Calculations on Ni15RhAl4 in P4/mmm with r2SCAN meta-GGA yield a plasma frequency of 3.40 eV, a rms Fermi velocity of 2.64 ×10⁵ m/s, a resistivity times mean free path of 13.3 ×10⁻¹⁶ Ω m², a lowest plasma frequency of 2.68 eV, a highest plasma frequency of 3.71 eV and a resistivity times mean free path along best axis of 11.3 ×10⁻¹⁶ Ω m².

Calculations on Cs2CdSnSe4 in I-42m with r2SCAN+rVV10 shifted to the HSE06 gap yield a theoretical onset above band gap of 0.04 eV, an onset of direct absorption at 10 per μm of 3.26 eV, a direct absorption at 589 nm of 0.00 per μm and an efficiency of an ideal solar cell 0.5 μm thick by direct absorption of 8.3 %.

Calculations on Ca2YPt in P4mm with r2SCAN meta-GGA yield a colour CIELAB (L*) of 84, a colour CIELAB (a*) of -2, a colour CIELAB (b*) of 15 and a colour CIELAB (C*) of 16.

Calculations on Na3CeNp2Se6 in C2/m with HSE06 hybrid DFT yield a theoretical band gap of 1.5 eV.

Calculations on TaTe4I in P-1 with r2SCAN+rVV10 yield an electron mass within layers of 0.66 m_e, an electron density of states mass of 2.0 m_e, an effective density of conduction states at 300 K of 7.2e+19 per cm³, a distance to the next conduction band of 0.64 eV, a hole mass of 0.72 m_e and a hole mass within layers of 0.57 m_e.

Calculations on Zr2Sb2S7 in Imm2 with r2SCAN+rVV10 yield a mean electron effective mass of 1.10 m_e.

Calculations on BaLaNi2As2 in P-3m1 with r2SCAN meta-GGA yield a shear modulus of 38.5 GPa, a Young's modulus of 99.9 GPa, a Poisson ratio of 0.30, a density of 6.77 g/cm³, a hydrostatic bulk modulus of 81.2 GPa and a universal anisotropy index of 0.07.

With r2SCAN meta-GGA, we obtain for NiRh4Pd in P4/mmm a unscreened plasma energy of free electrons of 6.52 eV, a least unscreened plasma energy over polarisations of 5.72 eV, a lowest plasmon of 8.58 eV, a plasmonic quality −ε1/ε2 at 633 nm of 0.97, a sunlight absorbed by an opaque piece of 20 % and a daylight through a 10 nm film of 13 %.

Calculations on La2Ni3PtSi4 in P-4m2 with r2SCAN meta-GGA yield a mean interband ε2 from 800 to 2500 nm of 27.

With r2SCAN meta-GGA, we obtain for K3Hg11 in Immm a permittivity at 633 nm (ε1) of 1.6 and a permittivity at 633 nm (ε2) of 15.

With r2SCAN+rVV10, we obtain for 1T-manganese diselenide a resistivity times mean free path along worst axis of 32.9 ×10⁻¹⁶ Ω m² and a spin polarisation of current of 81 %.

Calculations on MgRh2P2 in I4/mmm with r2SCAN meta-GGA yield a states at the Fermi level per eV per atom of its element (Rh 4d) of 0.37 and a states at the Fermi level per eV per atom of its element (P 3p) of 0.17.

Calculations on Fr3TcO3 in P21/m with r2SCAN+rVV10 yield a formation energy of -1.5 eV/atom.

With r2SCAN+U, we obtain for Na4MnTeO6 in C2 a hole mass (along b) of 20 m_e and a hole mass (at 4° from a) of 22 m_e.

Calculations on Sc5Mg2Pd2In in P4/mbm with r2SCAN meta-GGA yield a formation energy of -0.5 eV/atom.

With r2SCAN meta-GGA, we obtain for Ta10Ga6B in P-31m an interband ε2 (3 eV) of 16 and an interband ε2 (5 eV) of 11.

Calculations on ZrB (zirconium monoboride) in Pnma with r2SCAN meta-GGA yield an interband ε2 (3 eV) of 13 and an interband ε2 (5 eV) of 9.9.

Calculations on Nb2Cr4Si5 in Ibam with r2SCAN meta-GGA yield an elastic constant (C44) of 118 GPa, an elastic constant (C55) of 114 GPa and an elastic constant (C66) of 139 GPa.

Calculations on Lu2Nb2O7 in Fd-3m with r2SCAN meta-GGA yield a volume of 12 Å³/atom.

With r2SCAN with spin–orbit coupling, we obtain for YCo4Zn in F-43m an orbital moments (spins along a, Y) of -0.009 μB and an orbital moments (spins along a, Co) of 0.088 μB.

Calculations on MnRhPdPt in Pmmm with r2SCAN meta-GGA yield a largest spin moment within a sphere of 4.03 μB.

Calculations on Ca2LaRhPt2Pb3 in Amm2 with r2SCAN meta-GGA yield a states at Fermi level with spin-orbit coupling of 0.57 per eV per atom.

With r2SCAN meta-GGA, we obtain for RuPtGa2 in P4/mmm a states at the Fermi level of 0.25 per eV per atom.

Calculations on LaSc4Au5 in P4/mmm with r2SCAN meta-GGA yield a nearest neighbours (Sc–Au) of 2.86 Å and a nearest neighbours (La–Au) of 3.30 Å.

With r2SCAN meta-GGA, we obtain for MnAlP in Pnma a states at the Fermi level of 0.23 per eV per atom.

With r2SCAN+rVV10, we obtain for C28H32O4S2 in P-1 a field gradient Vzz (S) of 16.8 ×10²¹ V/m², a field gradient's asymmetry (S) of 0.56, a quadrupole coupling size (S) of 28.2 MHz and a highest NQR line (S) of 14.8 MHz.

Calculations on FrNa2Be6(BO3)5 in C2 with HSE06 hybrid DFT yield a theoretical least direct gap of 6.10 eV, a theoretical band gap with spin-orbit coupling of 6.09 eV and a theoretical least direct gap with spin-orbit coupling of 6.09 eV.

Calculations on MgCu5Al2 in I41/amd with r2SCAN meta-GGA yield a mean Bader basin volume (Mg) of 5.1 Å³, a mean Bader basin volume (Cu) of 15.9 Å³ and a mean Bader basin volume (Al) of 9.5 Å³.

Calculations on NaCaTiCl6 in C2/c with r2SCAN+U+rVV10 yield a hole mass (at 2° from a) of 4.9 m_e, a hole mass (at 2° from the normal to the ab plane) of 16 m_e and a hole mass (along b) of 40 m_e.

With r2SCAN+U, we obtain for AgVF5 in C2/c a field gradient Vzz (Ag) of -2.48 ×10²¹ V/m², a field gradient's asymmetry (Ag) of 0.01, a field gradient Vzz (V) of -6.92 ×10²¹ V/m², a field gradient's asymmetry (V) of 0.04, a quadrupole coupling size (V) of 8.70 MHz and a highest NQR line (V) of 1.86 MHz.

Calculations on C3H8MgN2O6 in P212121 with r2SCAN+rVV10 shifted to the HSE06 gap yield a refractive index at 589 nm (along a) of 1.51, a refractive index at 589 nm (along b) of 1.52 and a refractive index at 589 nm (along c) of 1.53.

Calculations on NaSn5 in P-421m with r2SCAN meta-GGA yield a colour CIELAB (L*) of 79, a colour CIELAB (a*) of 0.00, a colour CIELAB (b*) of -3 and a colour CIELAB (C*) of 3.